Calculated properties

Compound & Space group & System & Theory & Remark & Result \\
\hline
HCOOH* → HCO* + OH* on CO/Ir(111) (CO precoverage = 7.8 nm⁻²) & - & surface cell area 1.03 nm² & rev-vdW-DF2 & the layer rearranges into a higher form than its reference, and a lower one may exist & length of the breaking C-O bond in the transition state 2.06 Å; rigid-slab imaginary frequency at the first-order saddle point, given as a positive number 181 1/cm; q_Bader(ads) at the TS -0.59 e; ZPE correction to the forward barrier -0.05 eV \\
H/Si(111) (H-capped everywhere but the reacting site) & - & band of the Si-Cl stretch of Cl bonded to Si (one mode per cell) at the reacting site after the step SiHCl3(g) → SiHCl2* + Cl* (at two neighbouring top atoms (bare Si and bare Si)), cell area 1.2 nm² & r2SCAN+rVV10 & the product may have lower forms & ν̃_harm 516 1/cm; harmonic wavenumber ν̃ of the deuterated analogue (D instead of H) 516 1/cm \\
the aqueous cleavage of the Si-Si bond of SiH2-Si on an edge of a ten-atom cage cut from silicon and capped with H, as on a (100) face (a cluster model of silicon) by water (helped by H3PO4) & - & 3 further explicit waters, etchant at 1 mol/L, direct path with no adduct & PBE0-D3(BJ)/SMD//B3LYP-D4 & this method missed its lab check; the change with temperature is unreliable & base-10 logarithm of the per-bond Eyring rate in s⁻¹ at 80 °C and an etchant concentration of 1 mol L⁻¹ -7.3; base-10 logarithm of the per-bond Eyring rate in s⁻¹ at 160 °C and an etchant concentration of 1 mol L⁻¹ -5.5 \\
Sc-N bond breaking by HCl(aq) in ScN modeled as a ScCl2(H2O)-NHSc(OH)2(H2O) cluster & - & 1 M pre-complexed etchant, +3 explicit H2O, new metal-ligand bond forms first & LC-ωPBE-D3(BJ)/SMD//B3LYP-D4 & this method missed its lab check; the metal has fewer neighbors than in many solids, so may react far more easily than its film; the metal may hold too few waters; ωB97M-V's barriers on metals are below measured ones; forms with a further bridge, which can be much lower, were left out & maximum Gibbs energy rise from the reactants or any minimum to a later transition state at 25 °C 66.1 kJ mol⁻¹; decadic logarithm of the Eyring–Polanyi rate per bond in s⁻¹ at 25 °C with the pre-formed etchant complex at 1 mol dm⁻³ 1.2 \\
bare (111) face of Cu2O & - & surface O atom (bonded to Cu, and to C and Ga of the adsorbate; 1.1 Å above the adsorbate-free surface's top heavy atom) beside reacted GaMe3 (split into C2H6Ga (on O) and CH3O (with O from the slab, with no bond to the surface)), adsorbed at an areal density of 0.81/nm² & HSE06 ΔSCF on r2SCAN+rVV10 geometries & its lab check passed, but had no case like this; another termination may be more stable; the surface is metastable, as it has a lower form; includes a rearrangement of the slab; other products may be lower & O 1s BE (vs. E_vac of the adsorbate-free surface, one-point calibration to experiment) 536.52 eV; O 1s binding energy shift relative to the substrate peak 0.85 eV \\
tetragonal MgF2 & - & point defect Br_F & r2SCAN with HSE06 band edges & an unsure finite-size correction; the carriers may be the host's own; a charge may not be stable; the host's gap may be too narrow & (4+/3+) level relative to the valence band maximum 0.54 eV; (4+/3+) level's depth below the conduction band minimum 8.93 eV; (3+/2+) level relative to the valence band maximum 0.76 eV; (3+/2+) level's depth below the conduction band minimum 8.71 eV \\
gaseous Pt(CO)3(SMe2) & - & name: tricarbonyl(dimethyl sulfide)platinum & ωB97M-V without VV10//ωB97X-D3(BJ) & - & μ 4.29 D \\
silylation channel of the gas-phase IrCl(CO)3 + SiHCl3 reaction leading to Ir(SiCl3)(CO)3 + HCl & - & - & transition-state theory with Eckart tunneling on ωB97M-V//ωB97X-D3(BJ) & not checked against measurements & log10 rate constant (cm3 molecule-1 s-1, 100 °C, high-P limit) -21.7; log10 rate constant (cm3 molecule-1 s-1, 200 °C, high-P limit) -20.4; log10 rate constant (cm3 molecule-1 s-1, 300 °C, high-P limit) -19.6; log10 rate constant (cm3 molecule-1 s-1, 400 °C, high-P limit) -19.0 \\
extra titanium atom in organosilicate glass (SiCOH) in which every Si bears one methyl group & - & EF = Eg/2 above the VBM & HSE06 on r2SCAN geometries & not checked against measurements; the glass is a bond-switching model; a higher charge may be more stable; no lower charge was tried & ground-state charge state 1 e \\
aqueous cleavage of the Si-C bond of Si(OH)3-CF3 (a cluster model of a low-k film, as made or after a plasma) by water & - & 3 additional explicit water molecules, pure water, associative mechanism & B3LYP-D4/C-PCM & this method missed its lab check & increase in Gibbs energy at 25 °C across the pair of points setting the barrier in ωB97M-V 97.1 kJ mol⁻¹ \\
4H-SiC & P63mc & C on Si's site next to Si on C's site, in its lowest form at each charge & HSE & not checked against measurements & algebraically smallest eigenvalue of Pij, the elastic dipole tensor, in the +1 charge state with EF at the valence-band edge (positive if the crystal expands) -1.1 eV; second-largest principal value of the elastic dipole tensor Pij at q = +1 with the Fermi level at the valence band edge (positive sign for expansion) 5.6 eV; largest eigenvalue of the defect force-dipole tensor at charge +1, with the Fermi level at the valence band edge (positive when the defect expands the lattice) 10.4 eV \\
baddeleyite-type HfO2 & - & Mg_Hf-S_O complex, charge +1, spin 1/2, on the O site with 3 Hf at a mean 2.08 Å, about C1 symmetry, nucleus: O with 3 Hf at 2.06 to 2.16 Å, 2.57 Å from the atom with the most spin & HSE & this charge is never the stable one & Np↑ − Np↓ in the atom's PAW sphere 0.073 electrons \\